Compound	Space group	Case	Theory	Remark	Hf-177 isotropic HFCC [MHz]	Dipolar ¹⁷⁷Hf hyperfine coupling constant T (A∥ = a$_{iso}$ + 2T) [MHz]
monoclinic hafnium oxide	P2$_{1}$/c	V$_{\mathrm{O}}$-Nb$_{\mathrm{Hf}}$ pair, charge -3, spin 1, on the O site with 3 Hf at a mean 2.08 Å, about C1 symmetry, nucleus: Hf with 7 O at 2.04 to 2.26 Å, 3.85 Å from the atom with the most spin	DD-PBE0 on HSE06 geometries	hardly checked against measurements for such a metal; the ground state is unsure; the isotropic part lacks core polarization	4.89	0.21